With r2SCAN+rVV10, we obtain for triclinic C12H11Cl3N3Ru in #2 an effective DOS N_v (T = 300 K) of 4.7e+20 cm^-3, an energy separation to the next valence band of the same spin of 0.01 eV and a depth of the opposite-spin valence-band top below the VBM of 0.31 eV. Calculations on C12H16Cl2N4Ni in P21/c with r2SCAN+rVV10 yield an effective DOS N_v (T = 300 K) of 3.7e+20 cm^-3, an energy separation to the next valence band of the same spin of 0.00 eV and a depth of the opposite-spin valence-band top below the VBM of 0.64 eV. With r²SCAN, we obtain for trigonal RbAgRuF6 in #149 an effective DOS N_v (T = 300 K) of 1e+21 cm^-3, an energy separation to the next valence band of the same spin of 1.06 eV and a depth of the opposite-spin valence-band top below the VBM of 0.69 eV. Calculations on monoclinic Cs2ReO2F4 in #12 with r²SCAN yield an effective DOS N_v (T = 300 K) of 2e+21 cm^-3, an energy separation to the next valence band of the same spin of 1.57 eV and a depth of the opposite-spin valence-band top below the VBM of 1.65 eV. Calculations on cubic tungsten(IV) oxide in #225 with r2SCAN+U yield an effective DOS N_v (T = 300 K) of 1.2e+20 cm^-3, an energy separation to the next valence band of the same spin of 0.94 eV and a depth of the opposite-spin valence-band top below the VBM of 1.35 eV. Calculations on Eu(BH4)2 in Pbcn with r²SCAN yield an effective DOS N_v (T = 300 K) of 9.1e+20 cm^-3 and an energy separation to the next valence band of the same spin of 0.00 eV. With r2SCAN+rVV10, we obtain for monoclinic Na2UPu2S6 in #12 an effective DOS N_v (T = 300 K) of 1.2e+20 cm^-3, an energy separation to the next valence band of the same spin of 0.32 eV and a depth of the opposite-spin valence-band top below the VBM of 2.06 eV. With r²SCAN, we obtain for LiCmCl4 in I41/a an effective DOS N_v (T = 300 K) of 2.6e+20 cm^-3, an energy separation to the next valence band of the same spin of 0.00 eV and a depth of the opposite-spin valence-band top below the VBM of 0.15 eV.